Calculated properties

(001) SrPt4Ga2 surface (P4_2/mnm, No. 136), film thickness 4.0 Å / DFT-r2SCAN / mean nearest-neighbour distance: 2.516 angstrom / height difference between the highest and lowest nuclei in the film: 2.571 angstrom / shortest interatomic distance d_min: 2.409 angstrom
NbMoPt14 (P4/mmm, No. 123), neutral Pt monovacancy (V(Pt)) (site 3 of 5), simulation box of 32 atoms / DFT-r2SCAN / average outward relaxation of the first-neighbor shell around the defect: -0.029 angstrom / largest atomic shift in the host crystal: 0.056 angstrom
(001) ScPdP surface (Pnma, No. 62), film thickness 7.4 Å / DFT-PBEsol / surface energy per unit area: 1.99 J/m^2
ordered Mg0.25Zn0.75S0.25Se0.75 (Cm, No. 8), Sb atom occupying a Mg lattice site (Sb(Mg)), substituted fraction x = 1/4 / r2SCAN+rVV10 / substitution energy: 4.56 eV
Pt2Cu3 (P4_2/m, No. 84) / r2SCAN+SOC / density of states N(E) averaged over approximately E_F ± 0.4 eV: 0.581 states/eV per atom
SnS2 (R-3m, No. 166), 2D form, 3 layers thick / DFT (LDA) / calculated band gap: 1.43 eV [expt.: SnS2 (P-3m1): band gap = 2.27 eV (monolayer)]
ordered InP0.4As0.2Sb0.4 (Cm, No. 8), neutral In-on-P antisite defect (In(P)), relative to the pure elements, supercell of 30 atoms / DFT-HSE06 (remark: doubtful) / E_f: 2.36 eV
LuTi2Ir2 (Fmmm, No. 69) / SevenNet-0 (machine-learned potential) (remark: doubtful: it relaxed to a cell whose proportions differ from the given one's by over 8%) / G_H: 31.37 GPa / Young's modulus (Voigt–Reuss–Hill average): 87.49 GPa / c11: 163.3 GPa / c12: 127.6 GPa / c13: 113.6 GPa / c33: 214.9 GPa
La3Al2Sn2 (Immm), (010) surface, 4.6 Å film / DFT-r2SCAN / surface energy per unit area: 1.11 J/m^2
BaSr2RuO5 (Imm2, No. 44) / DFT-r2SCAN / calculated band gap: 0.00 eV
(10-11) Co3Cu2 surface (R-3m, No. 166), film thickness 4.3 Å / DFT-PBEsol / total magnetic moment per atom: 1.03 μ_B/atom
ZrCo4P2 (P4_2/mnm, No. 136) / BEEF-vdW / density of states N(E) averaged over approximately E_F ± 0.4 eV: 1.046 states/eV per atom / spin polarization around the Fermi energy: -12.25 % / largest atomic spin magnetic moment: 0.386 μ_B
Hf2Ti6C5 (Cm, No. 8) / HISS / density of states N(E) averaged over approximately E_F ± 0.4 eV: 0.334 states/eV per atom
In5GaP2Sb4 (Pmm2), neutral Ga interstitial, 24-atom cell, from the pure elements / DFT-PBEsol (remark: doubtful) / E_f: 1.03 eV
CuAuO2 (I4122) / rev-vdW-DF2 / density of states N(E) averaged over approximately E_F ± 0.4 eV: 0.476 states/eV per atom
ordered AlAs0.5Sb0.5 (Cm, No. 8), neutral Al monovacancy (V(Al)) (next to 2 Al, 4 As and 2 Sb), relative to the pure elements, supercell of 32 atoms / DFT-HSE06 (remark: doubtful: it includes the strain energy of another functional's geometry) / E_f: 0.96 eV
(001) LiCdBO3 surface (P-1, No. 2), film thickness 11.0 Å / DFT-PBEsol / IP: 6.03 eV
ordered AuBr0.5I0.5, Cl atom occupying an I lattice site (Cl(I)) in a sheet, substituted fraction x = 1/9 / MS2 / calculated widest gap in the density of states around E_F: 2.031 eV / calculated HOMO-LUMO gap: 2.031 eV
CrWN2 (Cm, No. 8), H atom occupying a N lattice site (H(N)) (site 2 of 2), substituted fraction x = 1/16 / DFT-r2SCAN / density of states N(E) averaged over approximately E_F ± 0.4 eV: 0.337 states/eV per atom / spin polarization around the Fermi energy: -3.05 % / net spin magnetisation per cell: 0.977 μ_B / largest atomic spin magnetic moment: 2.736 μ_B
KCaCl3 (Cmcm, No. 63), Na atom occupying a Ca lattice site (Na(Ca)), substituted fraction x = 1/6 / DFT-r2SCAN / substitution energy: 5.21 eV
(110) Co6Ni3Cu surface (Amm2, No. 38), film thickness 7.6 Å / HSEsol (remark: doubtful: it includes the strain energy of another functional's geometry) / surface energy per unit area: 2.21 J/m^2
Pd4Ge (Cmmm, No. 65), neutral H interstitial (H(i)), Ge-rich case, periodic cell with 30 atoms / PET-OMat-S (machine-learned potential) / E_f: -0.16 eV
(10-10) wurtzite BP surface, film thickness 13.8 Å / DFT-PBEsol / calculated band gap: 0.39 eV [expt.: bulk BP (zinc blende, F-43m): band gap = 2.0 eV]
Ti3Co (Cmcm, No. 63), neutral O interstitial (O(i)), simulation box of 24 atoms / AM05+U / density of states N(E) averaged over approximately E_F ± 0.4 eV: 1.139 states/eV per atom
TiNbMo14 (Cmmm, No. 65), neutral Nb-on-Mo antisite defect (Nb(Mo)) (site 3 of 6), simulation box of 32 atoms / DFT-PBEsol / density of states N(E) averaged over approximately E_F ± 0.4 eV: 0.561 states/eV per atom
Ti4CuNiAl6 (P-3m1, No. 164) / DFT-PBEsol / bulk modulus: 130 GPa
NaLi3NpO5 (Cm) / HISS (remark: doubtful) / average electron effective mass: 3.94 m₀
Hf3Ni2Ge4 (C2/m) / PET-OMat-S (machine-learned potential) / G_H: 47.25 GPa / Young's modulus (Voigt–Reuss–Hill average): 127.5 GPa / Γ-point frequency of the computational cell's topmost phonon branch: 295.1 cm-1 / ν_VRH: 0.349 / longitudinal sound velocity v_l (polycrystalline): 4.375 km/s / polycrystalline transverse sound velocity: 2.109 km/s
WTiO4 (I-4m2, No. 119), F atom occupying an O lattice site (F(O)) (next to 2 Ti and 1 W), x_F = 5% / DFT-r2SCAN / density of states N(E) averaged over approximately E_F ± 0.4 eV: 0.257 states/eV per atom
Sc2Hf3N4 (P-3m1, No. 164), Bi atom occupying a Hf lattice site (Bi(Hf)) (3-fold site), substituted fraction x = 1/12 / DFT (LDA) (remark: doubtful: it includes the strain energy of another functional's geometry) / substitution energy: 2.98 eV
(100) Ti5As2S surface (Pbam, No. 55), film thickness 10.2 Å / rMS-RPBEl / density of states N(E) averaged over approximately E_F ± 0.2 eV: 0.891 states/eV per atom
Cd5ZnSe6 (P3m1, No. 156), neutral Se monovacancy (V(Se)) (site 1 of 6), simulation box of 36 atoms / DFT (LDA) / calculated widest gap in the density of states around E_F: 0.801 eV / calculated HOMO-LUMO gap: 0.801 eV